{"formula": "Ga2Li2Pt", "sg": "#166", "xc": "r²SCAN, for the best-conducting or the mean polarisation", "first plasmon energy Ep (best-conducting or mean polarisation) [eV]": 14.94}